Simulation summary

Q: What does PBEsol give for P at the Σ17 (410)[001] symmetric tilt grain boundary in fcc Cu (one solute atom per 0.79 nm²) (remark: the same calculation in r2SCAN missed its lab check)?
A: The segregation energy from a substitutional site in bulk Cu (negative if bound) (most stable site) is -0.72 eV.